- FeV5 in Cmmm, #65: optPBE-vdW average volume per atom 12.8 A^3/atom
- MgCs2SiS4 in I-42m, #121: DFT-HSE06 min. optical phonon freq. at Γ (imag. as negative) 17.27 cm-1
- PbPtCd2Sr in I4mm, #107: DFT-PBEsol (remark: without LO-TO splitting) ω_max(Γ) 136 cm-1
- HfZr3Zn4 in Im-3m: MACE-MPA-0 (machine-learned potential) min. optical phonon freq. at Γ (imag. as negative) 41.99 cm-1
- CuNb3 in Cmmm, #65: DFT-r2SCAN incompressibility 170 GPa
- V2MoMn in P4/mmm: SevenNet-0 (machine-learned potential) maximum phonon frequency at Γ (simulation cell) 250.7 cm-1
- MoW3Si2C6 in P3m1, #156: DFT-HSE06 calculated energy gap 0.00 eV
- BiTlNa2IBr5 in P1, #1: DFT-PBEsol longitudinal sound velocity vl (polycrystalline) 2.155 km s⁻¹, speed of sound (shear waves, polycrystal) 1.012 km s⁻¹, ΘD (elastic) 104.1 K